DFT results

Calculations on the (11-20) surface of Si3Sn (P3m1) (4.0 Å film, hydrogen-capped) with DFT-r2SCAN yield a film thickness t between the outermost non-hydrogen atom centers of 2.126 angstrom and a smallest separation between two non-hydrogen atoms of 2.341 angstrom.

Calculations on the (0 0 1) surface of GeSi (Pmma) (16.6 Å film, hydrogen-capped) with DFT-PBEsol yield a film thickness t between the outermost non-hydrogen atom centers of 15.12 angstrom and a smallest separation between two non-hydrogen atoms of 2.368 angstrom.

Calculations on the (10-10) surface of lonsdaleite (C) (P63/mmc) (10.8 Å film, hydrogen-capped) with DFT-PBEsol yield a film thickness t between the outermost non-hydrogen atom centers of 9.338 angstrom and a smallest separation between two non-hydrogen atoms of 1.525 angstrom.

Calculations on the (1 1 1) surface of Ge (6.6 Å film, hydrogen-capped) with DFT-PBEsol yield a film thickness t between the outermost non-hydrogen atom centers of 4.002 angstrom and a smallest separation between two non-hydrogen atoms of 2.442 angstrom.

With DFT-PBE, we obtain for the (1 1 1) surface of Si (19.0 Å film, hydrogen-capped) a film thickness t between the outermost non-hydrogen atom centers of 16.53 angstrom and a smallest separation between two non-hydrogen atoms of 2.361 angstrom.

Calculations on the (10-10) surface of hexagonal diamond Sn (8.0 Å film, hydrogen-capped) with DFT-PBEsol yield a film thickness t between the outermost non-hydrogen atom centers of 5.208 angstrom and a smallest separation between two non-hydrogen atoms of 2.808 angstrom.

Calculations on the (10-10) surface of wurtzite CSi (10.7 Å film, hydrogen-capped) with DFT-PBEsol yield a film thickness t between the outermost non-hydrogen atom centers of 8.837 angstrom and a smallest separation between two non-hydrogen atoms of 1.873 angstrom.